Simulation summary

compound	system	method	remark	result
α-cristobalite SiO2(101) slab bearing 4.9 single silanols (≡Si-OH) per square nanometer of surface	band of the symmetric Si-C stretch of CH3 bonded to Si (mixed with the symmetric Si-O stretch of O bonded to two Si; motion of the slab's own bonds; one mode per cell) at the reacting site after the step O-H* + SiMe3Cl → O-SiMe2Cl* + CH4, slab model with a cell area of 1.6 nm²	PBEsol	such values missed their lab check in r2SCAN+rVV10; the product may have lower forms; less sure, as it couples to atoms that were held	harmonic frequency 622 cm⁻¹
β-Si3N4(0001) with 6.0 NH2 and 6.0 NH per nm²	band of the rock of NH2 bonded to Si (one mode per cell) at the reacting site before the step N-HfCl2(NH2)* + NH3 → N-HfCl(NH2)2* + HCl (earlier: HfCl4 binds at N-H and loses Cl as HCl, then NH3 replaces the grafted group's Cl with NH2, releasing HCl), 1.5 nm² cell	r2SCAN+rVV10	such values missed their lab check in r2SCAN+rVV10; less sure, as it couples to atoms that were held	harmonic frequency 897 cm⁻¹; harmonic vibrational frequency upon H-to-D isotopic substitution 710 cm⁻¹